Computed values

At the r2SCAN meta-GGA level, TaPd2 (Cmcm) (+1.6% biaxial strain in the (001) plane) shows a lowest zone-center optical phonon frequency (negative if imaginary) of 30.26 1/cm.

At the DFT-LDA level, wurtzite CdS (P6₃mc) shows a lowest zone-center optical phonon frequency (negative if imaginary) of 41.27 1/cm.

According to r2SCAN meta-GGA, the yttrium aluminum gallium nitride Y₆AlGaN₂ (Fm3̄m) (+2.25% shear strain between [110] and [001]) has a lowest zone-center optical phonon frequency (negative if imaginary) of 45.22 1/cm.

At the HSE06 hybrid DFT level, Hf3Au (Pm-3n) shows a lowest zone-center optical phonon frequency (negative if imaginary) of 75.16 1/cm.

According to DFT-LDA, PbAs₂Te₄ (R3̄m) has a lowest zone-center optical phonon frequency (negative if imaginary) of 42.18 1/cm.

According to DFT (PBEsol), Y₂S₂Se (Immm) (+4.5% shear strain between [010] and [100]) has a lowest zone-center optical phonon frequency (negative if imaginary) of 57.46 1/cm.

According to DFT (PBEsol), the francium rubidium bromide FrRb₃Br₄ (Cmmm) has a lowest zone-center optical phonon frequency (negative if imaginary) of 26.78 1/cm, an orientationally averaged electronic relative permittivity ε_r,∞ of 2.639 and a direction-averaged n(0) of 1.625.

According to PET-OMat-S (machine-learned potential), Ga2AlPSb2 (P3m1) (-1% biaxial strain in the (10-10) plane) has a lowest zone-center optical phonon frequency (negative if imaginary) of 40.35 1/cm.

At the MACE-MPA-0 (machine-learned potential) level, BaCaAg₂Sn₂ intermetallic (Imm2) (-1.5% biaxial strain in the (100) plane) shows a lowest zone-center optical phonon frequency (negative if imaginary) of 42.46 1/cm.

According to DFT (PBEsol), WLi₂OF₅ (Cm) has a lowest zone-center optical phonon frequency (negative if imaginary) of 163.3 1/cm.

At the PET-OMat-S (machine-learned potential) level, the potassium thallium iodide KTlI₂ (R3m) (+3% uniaxial strain along [11-20]) shows a lowest zone-center optical phonon frequency (negative if imaginary) of 32.35 1/cm.

According to r2SCAN meta-GGA, hexagonal close-packed Lu (+3% biaxial strain in the (11-20) plane) has a lowest zone-center optical phonon frequency (negative if imaginary) of 62.88 1/cm, a λ of 0.739 and a mean free path l_e of conduction electrons at 300 K of 2.029 nm. As measured, unstrained Lu (P63/mmc) has an electron–phonon coupling constant of 0.31.

According to DFT (PBEsol), LaPtBiO6 (P312) has a lowest zone-center optical phonon frequency (negative if imaginary) of 91.04 1/cm, an orientationally averaged electronic relative permittivity ε_r,∞ of 6.689, a direction-averaged n(0) of 2.586 and a double refraction (n_e − n_o) of -0.572.

According to vdW-DF3-opt2, Br (Fmmm) (at 2 GPa) has a lowest zone-center optical phonon frequency (negative if imaginary) of 39.46 1/cm.

At the PET-OMat-S (machine-learned potential) level, GaAl4N2As3 (R3m) shows a lowest zone-center optical phonon frequency (negative if imaginary) of 46.59 1/cm.

According to DFT-LDA, In2GeS (R-3m) has a lowest zone-center optical phonon frequency (negative if imaginary) of 86.02 1/cm.